First-principles data

| formula | space group | case | theory | result |
|---|---|---|---|---|
| Pt3S4 | Fd-3m, No. 227 | - | PBEsol | cell volume per atom 17.5 Å3/atom |
| CuAu-ordered Ga2AsSb | P-4m2 | +2.4% biaxial strain in the (001) plane | LDA | strain energy per atom 8.268 meV per atom; mean in-plane stress (negative in compression) 2.178 GPa |
| Bi3SbTe6 | - | sheet, +2% biaxial strain in its plane | PBE | CBM depth below vacuum 4.62 eV |
| BaSrTi2O6 | P4/mmm | at 1.5 GPa | PBE | lattice parameter a 5.624 Å; c-axis lattice parameter 3.971 Å; volumetric mass density 5.509 g cm⁻³; mean nearest-neighbor separation 2.150 Å; shortest Ti–neighbor distance in the first coordination shell 1.985 Å; longest center-to-vertex distance in the Ti coordination polyhedron 1.989 Å |